Computed values

- Si0.5Ge0.5(100)-2×1 surface with one chlorine atom bonded to each end of every dimer, GeH4 adsorbed, 1.22 nm² surface unit cell: transition-state theory on optB88-vdW//r2SCAN+rVV10 (remark: not checked against measurements; one random arrangement of the alloy) Arrhenius activation energy of molecular desorption (250 °C) 0.08 eV, log10 of the rate constant of molecular desorption in s⁻¹ (150 °C) 12.3, log10 of the rate constant of molecular desorption in s⁻¹ (250 °C) 12.5, log10 of the rate constant of molecular desorption in s⁻¹ (350 °C) 12.6, log10 of the rate constant of molecular desorption in s⁻¹ (450 °C) 12.6
- bare amorphous HfO2 surface, MoO2Cl2 adsorbed, 1.19 nm² surface unit cell: transition-state theory on rev-vdW-DF2//r2SCAN+rVV10 (remark: this method missed its lab check on desorption; one patch of a glass that a learned potential made) Arrhenius activation energy of molecular desorption (250 °C) 2.52 eV, log10 of the rate constant of molecular desorption in s⁻¹ (150 °C) -12.0, log10 of the rate constant of molecular desorption in s⁻¹ (250 °C) -6.2, log10 of the rate constant of molecular desorption in s⁻¹ (350 °C) -2.4, log10 of the rate constant of molecular desorption in s⁻¹ (450 °C) 0.4
- clean (111) facet of Cu, (cyclopentadienyl)tris(dimethylamido)hafnium adsorbed on a full inhibitor layer of methanethiol (bound by MeSH → CH3S* + ½ H2; 6.1 per nm²), less one molecule per cell,, 1.48 nm² surface unit cell: transition-state theory on r2SCAN+rVV10 (remark: not checked against measurements; with estimated vibrations) Arrhenius activation energy of molecular desorption (250 °C) 0.77 eV, log10 of the prefactor of molecular desorption in s⁻¹ (250 °C) 19.1, log10 of the rate constant of molecular desorption in s⁻¹ (150 °C) 9.9, log10 of the rate constant of molecular desorption in s⁻¹ (250 °C) 11.7, log10 of the rate constant of molecular desorption in s⁻¹ (350 °C) 12.8
- a-SiO2 (4.1 OH/nm²), (cyclopentadienyl)tris(dimethylamido)hafnium adsorbed on a full inhibitor layer of trimethoxy(propyl)silane (bound by Si(nPr)(OMe)3 + H* → SiC5H13O2* + CH4O; 2.8 per nm²), less one molecule per cell,, 1.45 nm² surface unit cell: transition-state theory on ωB97M-V//r2SCAN+rVV10 (remark: not checked against measurements; one patch of a glass that a learned potential made; the adsorbed precursor has a lower state, perhaps behind a barrier; the slab has a lower form; with estimated vibrations) Arrhenius activation energy of molecular desorption (250 °C) 0.94 eV, log10 of the rate constant of molecular desorption in s⁻¹ (150 °C) 7.9, log10 of the rate constant of molecular desorption in s⁻¹ (250 °C) 10.1, log10 of the rate constant of molecular desorption in s⁻¹ (350 °C) 11.5
- amorphous Si3N4 with 4.3 NH2 and 4.3 NH per nm², RuO4 adsorbed on a full inhibitor layer of 1,2,4-triazole (bound by triazole + NH2* → C2H2N3* + NH3; 3.4 per nm²), 1.16 nm² cell: transition-state theory on rev-vdW-DF2//r2SCAN+rVV10 (remark: not checked against measurements; one patch of a glass that a learned potential made; the slab has a lower form; with estimated vibrations) Arrhenius activation energy of molecular desorption (250 °C) 0.37 eV, log10 of the rate constant of molecular desorption in s⁻¹ (150 °C) 11.0, log10 of the rate constant of molecular desorption in s⁻¹ (250 °C) 11.8, log10 of the rate constant of molecular desorption in s⁻¹ (350 °C) 12.4
- a-Al2O3 (7.2 OH/nm²), bis(ethylbenzene)molybdenum adsorbed on a full inhibitor layer of ethanol (bound by EtOH + OH* → C2H5O* + H2O; 5.4 per nm²), less one molecule per cell,, 1.11 nm² surface unit cell: transition-state theory on HSE06-D3(BJ)//r2SCAN+rVV10 (remark: not checked against measurements; crowded by its periodic images; one patch of a glass that a learned potential made; the slab has a lower form; with estimated vibrations) Arrhenius activation energy of molecular desorption (250 °C) 0.88 eV, log10 of the rate constant of molecular desorption in s⁻¹ (150 °C) 7.9, log10 of the rate constant of molecular desorption in s⁻¹ (250 °C) 9.9, log10 of the rate constant of molecular desorption in s⁻¹ (350 °C) 11.3
- clean (0001) facet of Ru, (benzene)(1,3-cyclohexadiene)ruthenium adsorbed on a full inhibitor layer of butanethiol (bound by BuSH → C4H9S* + ½ H2; 5.7 per nm²), less one molecule per cell,, 1.57 nm² surface unit cell: transition-state theory on optB88-vdW//r2SCAN+rVV10 (remark: not checked against measurements; with estimated vibrations) Arrhenius activation energy of molecular desorption (250 °C) 0.73 eV, log10 of the rate constant of molecular desorption in s⁻¹ (150 °C) 9.2, log10 of the rate constant of molecular desorption in s⁻¹ (250 °C) 10.9, log10 of the rate constant of molecular desorption in s⁻¹ (350 °C) 12.0
- a-TiO2 (4.1 OH/nm²), tetrakis(dimethylamido)hafnium adsorbed on a full inhibitor layer of ethanol (bound by EtOH + OH* → C2H5O* + H2O; 4.1 per nm²), 1.46 nm² surface unit cell: transition-state theory on r2SCAN+rVV10 (remark: not checked against measurements; one patch of a glass that a learned potential made; with estimated vibrations) Arrhenius activation energy of molecular desorption (250 °C) 1.62 eV, log10 of the prefactor of molecular desorption in s⁻¹ (250 °C) 23.0, log10 of the rate constant of molecular desorption in s⁻¹ (150 °C) 3.6, log10 of the rate constant of molecular desorption in s⁻¹ (250 °C) 7.3, log10 of the rate constant of molecular desorption in s⁻¹ (350 °C) 9.8
- bare TiN(100), MoCl5 adsorbed on a full inhibitor layer of pyridine (bound by pyridine → C5H4N* + ½ H2; 4.5 per nm²), less one molecule per cell,, 1.78 nm² cell: transition-state theory on r2SCAN+rVV10 (remark: not checked against measurements; with estimated vibrations) Arrhenius activation energy of molecular desorption (400 °C) 3.47 eV, log10 of the prefactor of molecular desorption in s⁻¹ (400 °C) 19.3, log10 of the rate constant of molecular desorption in s⁻¹ (250 °C) -14.1, log10 of the rate constant of molecular desorption in s⁻¹ (400 °C) -6.7, log10 of the rate constant of molecular desorption in s⁻¹ (550 °C) -2.0
- Cl-capped silicon (100)-(2×1) surface, one Cl on each atom of the dimers, GeH4 adsorbed, 1.18 nm² surface unit cell: transition-state theory on r2SCAN+rVV10 (remark: not checked against measurements) Arrhenius activation energy of molecular desorption (250 °C) 0.03 eV, log10 of the prefactor of molecular desorption in s⁻¹ (250 °C) 13.2, log10 of the rate constant of molecular desorption in s⁻¹ (150 °C) 12.9, log10 of the rate constant of molecular desorption in s⁻¹ (250 °C) 13.0, log10 of the rate constant of molecular desorption in s⁻¹ (350 °C) 13.0, log10 of the rate constant of molecular desorption in s⁻¹ (450 °C) 13.0
- hydroxylated monoclinic ZrO2(-111) facet bearing 4.5 bridging OH groups per square nanometer, tetrakis(dimethylamido)hafnium adsorbed on a full inhibitor layer of bis(dimethylamino)dimethylsilane (bound by SiMe2(NMe2)2 + H* → SiC4H12N* + C2H7N; 2.3 per nm²), less one molecule per cell,, 1.33 nm² surface unit cell: transition-state theory on ωB97M-V//r2SCAN+rVV10 (remark: not checked against measurements; with estimated vibrations) Arrhenius activation energy of molecular desorption (250 °C) 2.20 eV, log10 of the rate constant of molecular desorption in s⁻¹ (150 °C) -1.1, log10 of the rate constant of molecular desorption in s⁻¹ (250 °C) 3.9, log10 of the rate constant of molecular desorption in s⁻¹ (350 °C) 7.3
- a-Ta2O5 (4.7 OH/nm²), H2O adsorbed on a full inhibitor layer of butanethiol (bound by BuSH + OH* → C4H9S* + H2O; 3.1 per nm²), 1.27 nm² surface unit cell: transition-state theory on HSE06-D3(BJ)//r2SCAN+rVV10 (remark: r2SCAN+rVV10 missed its lab check on layers' densities and losses; one patch of a glass that a learned potential made; the slab has a lower form) Arrhenius activation energy of molecular desorption (250 °C) 0.70 eV, log10 of the rate constant of molecular desorption in s⁻¹ (150 °C) 8.4, log10 of the rate constant of molecular desorption in s⁻¹ (250 °C) 10.0, log10 of the rate constant of molecular desorption in s⁻¹ (350 °C) 11.0, log10 of the rate constant of molecular desorption in s⁻¹ (450 °C) 11.8